formula; symmetry; system; functional; remark; result
SbGaSe2Te; -; As_Se center (2-fold site) in a sheet, 1 of 8 replaced; DFT (LDA); doubtful: the cells may differ in a second way, such as a distortion that only some of them made, so their differences needn't come from the stated change; theoretical largest gap near E_F 0.615 eV
BaMg2AuAg; I4mm; (100) surface, 6.7 Å film; mBEEF; -; vacuum work function 3.36 eV
HfTi2VO8; -; (001) film, about 10 Å thick (on the ordered crystal's own axes), with Se for the outermost O; DFT-HSE06; -; theoretical band gap E_g 0.00 eV
PtCo2NiGe4; No. 6; -; PET-OMat-S (machine-learned potential); -; V/N 14.3 Å³ per atom
KInGe2O6; C2/c; (001) surface, 5.4 Å film; HISS; -; electron affinity χ 4.28 eV
Pb2TiSnO6; No. 123; -; DFT-HSE06; -; "theoretical density 8.791 g cm⁻³; mean nearest-neighbour distance 2.139 Å; a 5.643 Å; unit-cell parameter c 4.015 Å; mean bond length at the Pb site for 12-fold coordination 2.828 Å"
Hf2ZrIn3; -; (010)-oriented slab, ~13 Å slab cut parallel to {110} of the tetragonal parent structure, with Sn occupying the outermost In sites; rMS-RPBEl; doubtful; electronic density of states near the Fermi level (within about 0.2 eV) 0.626 states/eV per atom
ordered PuAs0.75P0.25; No. 221; Sb_P center, 1 of 4 replaced; DFT-PBEsol; -; energy of substitution 1.17 eV
Cd5HgS3Se3; No. 156; -; PBE0; -; "theoretical largest gap near E_F 1.691 eV; theoretical ε(lowest unoccupied) − ε(highest occupied) 1.691 eV"
Hf3VSe6Te2; Pm; sheet, 1 layer; TASK; -; vacuum work function 5.74 eV
ZrTi2TaGe2; No. 99; neutral V_Ti center, 24-site supercell; DFT-r2SCAN; -; "avg. 1NN radial relaxation around the defect (+ outward, − inward) -0.091 Å; largest atomic shift in the host crystal 0.215 Å"
Zr2Ni2P3; No. 2; -; DFT-r2SCAN; -; "a 3.661 Å; lattice constant b 6.973 Å; unit-cell parameter c 8.798 Å"